{"compound": "non-crystalline InGaZnO4", "system": "O atom (bonded to 2 In and 1 Ga; 3.92 Å from the defect) at an O vacancy holding two H (charge +2; as one H on metal and a hydroxyl; the missing O was bonded to 2 In, 1 Ga and 1 Zn; nearest metals Ga at 2.0 Å, In at 2.2 Å, Zn at 2.5 Å, In at 2.5 Å and Zn at 3.2 Å)", "method": "DFT-r2SCAN", "remark": "not checked against measurements; a learned potential made the glass; without the cell's charged background, about 0.2 eV higher per unit of positive charge; with the core hole its sign may differ", "initial-state O 1s binding-energy shift (relative to its element's mean in the defect-free film) [eV]": -0.26, "initial-state O 1s binding-energy shift (relative to the same atom without the defect) [eV]": 0.13}